Simulation summary

LAK on r²SCAN geometries run on heavily Mo-doped α-Ga₂O₃ (R-3c), [Mo] = 6.5×10²⁰ cm⁻³ (1.56% of Ga sites), periodically repeated neutral dopants, lattice constants fixed at the undoped r2SCAN values, no SOC (remark: not checked against measurements) finished: mean energy of the majority-spin Mo d level in the conduction band above the valence band edge = 7.01 eV, E_min(Mo d, majority spin, CB) − E_VBM = 6.87 eV, top of the Mo d level in the majority-spin channel of the conduction band above the valence band maximum = 7.16 eV, filling fraction of the majority-spin Mo d state in the conduction band = 0.0 %, localisation on the Mo atom of the majority-spin Mo d band in the conduction band = 35 %